Calculated properties

Al5In3O12 in No. 230; time-dependent r2SCAN; energy loss at the strongest EEL peak by time-dependent density functional theory: 24.3 eV
CdZnSi2P4 in I-4; time-dependent r2SCAN; energy loss at the strongest EEL peak by time-dependent density functional theory: 17.4 eV
IrNa2Cs2O4 in No. 12; time-dependent r2SCAN; energy loss at the strongest EEL peak by time-dependent density functional theory: 23.8 eV
Al2CuLiS4 in No. 82; time-dependent r2SCAN; energy loss at the strongest EEL peak by time-dependent density functional theory: 18.7 eV